{"compound": "Ti adatom on freestanding perfect graphene, biaxially stretched by 2%", "system": "as adsorbed", "method": "r2SCAN+rVV10", "remark": "the spin state depends on the k-mesh", "Ti magnetic moment (Hirshfeld) [μ_B]": 2.49, "total magnetic moment [μ_B]": 2.96}